formula & space group & case & functional & remark & result \\
\hline
SiH$_2$I⁺ formation from gas-phase SiH$_3$I (e⁻ + SiH$_3$I → SiH$_2$I⁺ + H + 2e⁻) & - & - & PBE0-D3(BJ)//ωB97X-D3(BJ) & not checked against measurements & minimum energy thermochemically required for the reaction at 0 K 11.33 eV \\
reactant complex of the gas-phase protolysis Cu(Me-amd) + N2H4 → Cu(NH2NH) + HMe-amd & - & singlet; HMe-amd: N,N'-dimethylacetamidine, Me-amd: N,N'-dimethylacetamidinate & PW6B95-D3(BJ)//ωB97X-D3(BJ) & not checked against measurements & relative enthalpy ΔH at 298 K (isolated reactants taken as zero) -123.9 kJ mol⁻¹ \\
low-density non-crystalline InGaZnO$_4$ (mass density 4.75 g/cm³) & - & O atom (bonded to 2 In and 1 Ga; 3.80 Å from the defect) at interstitial H (charge -1; as a hydroxyl; nearest metals Zn at 2.3 Å, Ga at 2.3 Å, In at 2.6 Å, In at 2.8 Å and In at 2.8 Å) & DFT (r2SCAN) & not checked against measurements; a learned potential made the glass; it may ionize in a larger cell; metals trap two of the electrons, and in HSE06 such forms are almost never as stable as charge +1; includes a lasting rearrangement of the glass; without the cell's charged background, about 0.2 eV higher per unit of positive charge; with the core hole its sign may differ & O 1s binding energy shift in the initial-state approximation, relative to the O mean in the pristine film -0.32 eV; O 1s binding energy shift without final-state effects, relative to the same atom in the absence of the defect -0.14 eV \\
Ge–Sn bond cleavage in GeF$_3$-SnH$_3$ (a cluster model of GeSn) by OH⁻ in aqueous solution & - & 3 further explicit waters, etchant at 1 mol/L, associative path & LC-ωPBE-D3(BJ)/SMD//B3LYP-D4 & this method missed its lab check & ΔG$_{TS4}$ relative to the sum of the isolated reactants (H transfer, T = 25 °C) 54.4 kJ mol⁻¹; Gibbs free energy change from the separated reactants to the product complex at 25 °C -53.2 kJ mol⁻¹ \\
gaseous iPr-fmd⁻ & - & singlet, anion of: the neutral radical of the N,N'-diisopropylformamidinato ligand & ωB97X-D3(BJ) & - & net charge on each CH$_3$ group from Hirshfeld population analysis -0.07 e; least positive Hirshfeld (stockholder) charge carried by any one CH group -0.03 e; maximum Hirshfeld partial charge among the CH groups 0.01 e; lowest net atomic charge on N from Hirshfeld population analysis -0.36 e; maximum Hirshfeld partial charge among the N atoms -0.32 e \\
aqueous oxidation of the Si-Si bond of Si(OH)3-SiH2BH3⁻ (a cluster model of boron-doped silicon) by peracetic acid & - & 3 further explicit waters, etchant at 1 mol/L, one-step oxidation & B3LYP-D4/C-PCM & this method missed its lab check & ΔG at 25 °C from the lower to the upper of the two points defining the ωB97M-V barrier 74.3 kJ mol⁻¹ \\
4H-SiC & P63mc & Tc on Si's site, in its lowest form at each charge & DFT (r2SCAN) & not checked against measurements & Ω$_{rel}$ at q = 0 6.3 Å^3; biaxial strain coefficient of the formation energy, (001) plane, tensile strain positive, charge state q = 0 -188 meV/%; strain derivative of the defect formation energy for uniaxial stress along [100] (tensile strain positive), charge state 0, minimum over defect orientations -82 meV/%; maximum ∂E$_{form}$/∂ε over orientations, uniaxial tension along [100] with lateral relaxation, charge state 0 -61 meV/% \\
parallel-plate capacitor of wurtzite-type ZnO(0001) with both Al(111) plates grounded & - & 8 cation planes thick, fcc Al strained to fit the film, single domain, at the interface that the polarization points toward & r2SCAN+rVV10 & not checked against measurements; an electrode reconstructed; an interface reacted; the film reconstructed here & areal density of O(film)–Al(electrode) contacts 33.3 per nm²; length of the shortest contact between oxygen in the film and aluminum in the electrode 1.78 angstrom; average contact length d$_{avg}$ from oxygen in the film to aluminum in the electrode 1.81 angstrom; areal density of Zn(film)–Al(electrode) contacts 14.8 per nm²; length of the shortest contact between zinc in the film and aluminum in the electrode 2.59 angstrom; average contact length d$_{avg}$ from zinc in the film to aluminum in the electrode 2.63 angstrom \\
amorphous In-Ga-Zn oxide (In:Ga:Zn = 4:2:3) & - & O atom (bonded to 2 In and 1 Zn; 3.26 Å from the defect) at an O vacancy (charge +2; the missing O was bonded to 1 In, 1 Ga and 1 Zn; nearest metals Zn at 2.1 Å, Ga at 2.4 Å, In at 2.5 Å, In at 3.0 Å and Zn at 3.0 Å) & DFT (r2SCAN) & such values missed their lab check; a learned potential made the glass & ¹⁷O quadrupole coupling C_Q (eQV_zz/h) 5.71 MHz; electric field gradient asymmetry parameter 0.40 \\
a-HfO$_2$ (6.7 OH/nm²) & - & C atom (bonded to 2 H, C and S) of intact adsorbed BuSH, coverage 0.84 per nm² & r2SCAN+rVV10 & one small patch, and a learned potential made the glass & d_C-H 1.09 angstrom; bond length d(C-C) 1.52 angstrom; d_C-S 1.83 angstrom; height h above the top non-H atom of the adsorbate-free slab -0.8 angstrom \\
gas-phase reaction SiMe3(NHSiMe3) + HF → SiMe3F + SiMe3(NH2) & - & - & PBE0-D3(BJ) & - & absolute wavenumber of the transition state's imaginary normal mode 327 1/cm; TS F-H bond distance (cleaving bond) 1.404 angstrom; TS Si-N bond distance (cleaving bond) 1.884 angstrom; R$_{TS}$(N-H) for bond formation 1.095 angstrom; R$_{TS}$(Si-F) for bond formation 2.184 angstrom \\
wurtzite GaN with Zn on 12.5% of the cation sites and Hf on 12.5% of the cation sites & - & stress-free, one quasi-random Ga36Zn6Hf6N48 cell & hybrid DFT (HSE06) & not checked against measurements & c-axis longitudinal acoustic velocity with piezoelectric stiffening 6.74 km/s \\
elementary step CH$_3$CHOH* + * → CH$_3$CHO* + H* on Rh(111) & - & - & rev-vdW-DF2 & - & stretched O-H bond length in the TS geometry (bond breaking) 1.47 angstrom; transition-state imaginary-mode wavenumber with immobile slab atoms, sign dropped 932 1/cm; transition-state net Bader charge of the adsorbate -0.20 e; ZPE correction to E$_a$,fwd -0.22 eV \\
hydroxylated m-ZrO$_2$(-111) at a bridging OH coverage of 4.5 nm⁻² & - & Hf atom (in C7H12HfNO; bonded to O, N and 5 C, and to 2 O of the surface) of the adsorbed product of the step O-Hf(C5H5)(NMe2)2* + H2O → O-Hf(C5H5)(NMe2)(OH)* + HNMe2 (earlier: HfCp(NMe2)3 binds at O-H and loses NMe2 as HNMe2), coverage 0.75 per nm² & HSE06 ΔSCF on r2SCAN+rVV10 geometries & its lab check passed, but had no case like this; its calibration, in a metal, may not carry over; the product may have lower forms; less sure for a transition metal in a compound & binding energy E$_b$ of the hafnium 4f7/2 level with respect to the vacuum level of the surface without adsorbates (calibrated to one measured line) 20.74 eV \\
3-layer stack of α-In2Se3 (fourfold side down) in AbBcA BcCaB CaAbC stacking & - & sites lettered from the bottom, anions in capitals & rev-vdW-DF2 & not checked against measurements; rough, as the gap is nearly or fully closed & change in average atomic-site electrostatic potential from layer 1 to layer 2 (numbered from the bottom up) -647.9 mV; change in average atomic-site electrostatic potential from layer 2 to layer 3 (numbered from the bottom up) -612.0 mV \\
SiH$_2$I$_2$ + BH$_3$ → SiH$_3$I + BH$_2$I (gas-phase ligand exchange) & - & - & ωB97X-D3(BJ) & - & S(products) − S(reactants) at 298 K and 1 bar 11.4 J/(mol K); zero-point energy correction to the reaction enthalpy 1.5 kJ mol⁻¹ \\
gaseous ZnO & - & name: zinc monoxide & B2GP-PLYP-D3(BJ)//ωB97X-D3(BJ) & not checked against measurements; spin-contaminated; not a one-electron transition, so may not be a spectrum's first strong band; the neutral has a lower form & vertical IP 8.98 eV \\
an O vacancy near the interface of amorphous Al2O3 on amorphous In3GaZn2O8 & - & 2.1 Å into the amorphous Al2O3 from interface 2, at a site bonded to 2 Al & TASK & one site in one model; one charge is only metastable; not converged with the cell's size; a lower structure may be missing; the same calculation in HSE06 missed its lab check & ε(+2/+1) − E$_{VBM}$, a-In$_3$GaZn$_2$O$_8$ 2.57 eV; ε(+2/0) − E$_{VBM}$, a-In$_3$GaZn$_2$O$_8$ 2.20 eV \\
wurtzite Al0.75Sc0.25N with La on 12.5% of the cation sites & - & stress-free, one quasi-random Al30Sc12La6N48 cell & DFT (r2SCAN) & the same calculation in HSE06 missed its lab check & computed band gap (counting any defect levels) 2.77 eV \\
Heusler LuPd$_2$In & - & r2SCAN structure & hybrid DFT (HSE06) & - & ballistic conductance per unit area across the (001) plane 0.709 ×10¹⁵ S/m²; ballistic conductance per unit area across the (110) plane 0.749 ×10¹⁵ S/m²; ballistic conductance per unit area across the (111) plane 0.791 ×10¹⁵ S/m² \\
Si$_{40}$O$_{70}$ model of amorphous SiOₓ with x = 1.75 & - & reaction Si-Si + HF → Si-F + H-Si of one molecule with one Si-Si bond, at one 2.32 Å bond picked as typical, with the attacked Si bonded to 3 O and 1 Si, and the leaving Si to 2 O and 2 Si at angles of 106°, 106° and 117° to the bond & PBE0-D3(BJ) on r2SCAN+rVV10 geometries & the same calculation in r2SCAN+rVV10 missed its lab check on reaction energies; the glass is a bond-switching model & reaction energy ΔE referenced to the isolated molecule and the bare glass, negative if favorable -0.46 eV \\
hexagonal tungsten carbide & - & - & LAK & not checked against measurements & ballistic conductance per unit area across the (0001) plane 0.191 ×10¹⁵ S/m²; ballistic conductance per unit area across the (10-10) plane 0.202 ×10¹⁵ S/m²; ballistic conductance per unit area across the (11-20) plane 0.202 ×10¹⁵ S/m²; ballistic conductance per unit area across the (10-11) plane 0.210 ×10¹⁵ S/m²; orientation-averaged ballistic conductance per unit area 0.206 ×10¹⁵ S/m² \\
sinoite (disilicon dinitride oxide) & - & Cl atom occupying a N lattice site & hybrid DFT (HSE06) & - & Cl–Si nearest-neighbour bond length for charge -2 2.52 angstrom; magnitude of the Cl displacement from its lattice site for defect charge -2 2.23 angstrom \\
Ba-substituted polar orthorhombic HfO$_2$ with Ba on 3.12% of cation sites and 1.56% of the O sites vacant to compensate it & - & (001) film at -1% biaxial strain, one quasi-random Hf31BaO63 cell & DFT (LDA) & not checked against measurements & a lattice parameter 5.150 angstrom; unit-cell parameter b 4.929 angstrom; unit-cell parameter c 5.058 angstrom \\